ωB97X-D3(BJ) predicts that gaseous AlCl2(OH2)⁺ (singlet, cation of: aquadichloroaluminium) has an Al Hirshfeld charge of 0.73 e, a per-atom Cl Hirshfeld charge of -0.08 e and a Hirshfeld charge on the aqua ligand of 0.42 e.
ωB97X-D3(BJ) predicts that gaseous AlH2(NCO)⁻ (doublet, anion of: dihydrido(isocyanato)aluminium) has an Al Hirshfeld charge of 0.00 e, a per-atom H Hirshfeld charge of -0.23 e, a Hirshfeld charge on the isocyanato ligand of -0.53 e, an integrated spin density on the Al atom (Hirshfeld partitioning) of 0.82, a Hirshfeld spin population on each H atom of 0.05 and a Hirshfeld spin population on the isocyanato ligand of 0.08.
ωB97X-D3(BJ) predicts that gaseous AlCl3(py) (name: trichloro(pyridine)aluminium) has an Al Hirshfeld charge of 0.39 e, a per-atom Cl Hirshfeld charge of -0.24 e and a Hirshfeld charge on the pyridine ligand of 0.37 e.
ωB97X-D3(BJ) gives gaseous AlMe(NMe2)2⁺ (doublet, cation of: bis(dimethylamido)(methyl)aluminium) an Al Hirshfeld charge of 0.65 e, a q$_{Hirshfeld}$(CH₃) of -0.09 e, a lowest net charge (Hirshfeld) on an individual dimethylamide ligand of -0.04 e, a maximum Hirshfeld charge among the dimethylamido ligands of 0.48 e, an integrated spin density on the Al atom (Hirshfeld partitioning) of 0.03 and a Hirshfeld spin population on CH₃ of 0.01.
ωB97X-D3(BJ) gives gaseous Al(NCO)⁺ (doublet, cation of: (isocyanato)aluminium) an Al Hirshfeld charge of 1.08 e, a Hirshfeld charge on the isocyanato ligand of -0.08 e, an integrated spin density on the Al atom (Hirshfeld partitioning) of 0.93 and a Hirshfeld spin population on the isocyanato ligand of 0.07.
ωB97X-D3(BJ) predicts that gaseous AlH2(NEtMe2) (name: (ethyldimethylamine)dihydridoaluminium) has an Al Hirshfeld charge of 0.09 e, a partial charge (Hirshfeld) per terminal H on the central Al of -0.19 e, a Hirshfeld charge on the ethyldimethylamine ligand of 0.30 e, an integrated spin density on the Al atom (Hirshfeld partitioning) of 0.77, a Hirshfeld spin on each terminal H bound directly to the central Al of 0.06 and a Hirshfeld spin population on the ethyldimethylamine ligand of 0.13.
ωB97X-D3(BJ) gives gaseous AlCl2(NMe2) (name: dichloro(dimethylamido)aluminium) an Al Hirshfeld charge of 0.56 e, a per-atom Cl Hirshfeld charge of -0.20 e and a Hirshfeld charge of the dimethylamido group of -0.17 e.
ωB97X-D3(BJ) gives gaseous AlH(NCO) (name: hydrido(isocyanato)aluminium) an Al Hirshfeld charge of 0.45 e, a H Hirshfeld charge of -0.14 e, a Hirshfeld charge on the isocyanato ligand of -0.31 e, an integrated spin density on the Al atom (Hirshfeld partitioning) of 0.80, an integrated spin density on the H atom (Hirshfeld partitioning) of 0.12 and a Hirshfeld spin population on the isocyanato ligand of 0.08.
ωB97X-D3(BJ) predicts that gaseous AlMe3(NH3) (name: amminetrimethylaluminium) has an Al Hirshfeld charge of 0.43 e, a charge per CH3 ligand (Hirshfeld) of -0.25 e and a net Hirshfeld charge on coordinated NH₃ of 0.31 e.
ωB97X-D3(BJ) gives gaseous AlCl2(dmae)⁺ (doublet, cation of: dichloro(2-dimethylaminoethoxo)aluminium) an Al Hirshfeld charge of 0.49 e, a per-atom Cl Hirshfeld charge of -0.14 e, a Hirshfeld charge on the 2-dimethylaminoethoxo ligand of 0.79 e, an integrated spin density on the Al atom (Hirshfeld partitioning) of 0.01, a lowest Hirshfeld spin population among the chlorine atoms of 0.01 and a highest Hirshfeld spin population among the chlorine atoms of 0.05.
ωB97X-D3(BJ) gives gaseous Al(vinyl)Cl⁺ (singlet, cation of: chloro(vinyl)aluminium) an Al Hirshfeld charge of 0.93 e, a Hirshfeld partial charge on the CH=CH2 group of 0.10 e and a Cl Hirshfeld charge of -0.03 e.
ωB97X-D3(BJ) gives gaseous Al(NEtMe)3⁻ (doublet, anion of: tris(ethylmethylamido)aluminium) (remark: the ion is at best metastable) an Al Hirshfeld charge of 0.21 e, a Hirshfeld charge on each ethylmethylamido ligand of -0.41 e, an integrated spin density on the Al atom (Hirshfeld partitioning) of 0.69 and a Hirshfeld spin population on each ethylmethylamido ligand of 0.11.